{"formula": "Ar lattice diffusion in face-centred cubic Rh", "xc": "PBEsol", "remark": "the same calculation in r2SCAN missed its lab check", "migration energy of the substitutional argon–rhodium vacancy complex [eV]": 2.48}